[HSE06] wurtzite BeO (space group P63mc), vacancy on O's site, neutral (remark: a lower structure may have been missed; this charge state may not be the stable one): distance from the vacancy site to its 4 nearest Be neighbors = 1.60 Å